{"formula": "reduced-density amorphous InGaZnO4 (ρ = 5.24 g cm⁻³)", "case": "O atom (bonded to 2 In and 1 Ga; 3.12 Å from the defect) at an O vacancy (charge 0; the missing O was bonded to 1 Ga and 2 Zn; nearest metals Zn at 1.4 Å, Zn at 1.6 Å, Ga at 1.6 Å, Zn at 3.5 Å and Ga at 3.6 Å)", "xc": "DFT (r2SCAN)", "remark": "not checked against measurements; a learned potential made the glass; with the core hole its sign may differ", "initial-state chemical shift of the O 1s binding energy from its mean in the defect-free film [eV]": -0.46, "change in the atom's initial-state O 1s binding energy on introducing the defect [eV]": -0.03}